Calculated properties

compound  space group  case  theory  remark  acceptor transition level of the defect above the valence band maximum (HSE06) [eV]  deepest defect energy level above the VBM or below the CBM, whichever is closer (DFT-HSE06) [eV]
Cu2MgSiS4  Pmn21  Cu vacancy  a hydrogen-like model (on r2SCAN's band mass)  a hydrogen-like estimate  0.21  0.21